compound	symmetry	case	theory	remark	600 K Seebeck coefficient when doped to 1e+18 carriers per cubic centimeter [uV/K]	600 K Seebeck coefficient when doped to 1e+19 carriers per cubic centimeter [uV/K]	600 K Seebeck coefficient when doped to 1e+20 carriers per cubic centimeter [uV/K]	600 K Seebeck coefficient when doped to 1e+21 carriers per cubic centimeter [uV/K]
dithallium tritelluride	C2/c, No. 15	electron carriers	r2SCAN + spin-orbit coupling	The undoped crystal's own electrons and holes change the coefficient by 10 μV/K or more up to 10¹⁸ per cm³ at 600 K and up to 10¹⁹ at 900 K, and the second set's often at heavier doping and lower temperature too. Those values hang on the gap, and on giving electrons and holes the same relaxation time. r2SCAN usually makes a gap too narrow. HSE06 gives these bands a gap of 0.68 eV	-462	-326	-171	-60
K2LiAlP2	Ibam	holes	HSE06 + spin-orbit coupling	-	682	483	286	109
lithium tantalate	P2₁3, No. 198	electron carriers	r2SCAN + spin-orbit coupling	-	-790	-591	-394	-201
beta-tellurium dioxide	Pbca, No. 61	hole carriers	r2SCAN + spin-orbit coupling	-	673	476	288	142
UO3	Pm-3m	holes	r2SCAN + spin-orbit coupling	The undoped crystal's own electrons and holes change the coefficient by 10 μV/K or more up to 10¹⁸ per cm³ at 900 K, and the second set's often at heavier doping and lower temperature too. Those values hang on the gap, and on giving electrons and holes the same relaxation time. r2SCAN usually makes a gap too narrow. HSE06 gives these bands a gap of 2.39 eV	611	413	222	74
Cu2SiS3	Cmc21	electrons	HSE06 + spin-orbit coupling	-	-636	-439	-247	-93
3R-CaGe2	R-3m	holes	r2SCAN + spin-orbit coupling	The undoped crystal's own electrons and holes change the coefficient by 10 μV/K or more up to 10²⁰ per cm³ at 300 K, up to 10²⁰ at 600 K and up to 10²⁰ at 900 K, and the second set's often at heavier doping and lower temperature too. Those values, of which some even have their sign reversed, hang on the overlap, and on giving electrons and holes the same relaxation time. r2SCAN can close a real gap	-41	-41	-38	16
thortveitite-type calcium pyroarsenate	-	hole carriers	HSE06 + spin-orbit coupling	-	800	601	403	210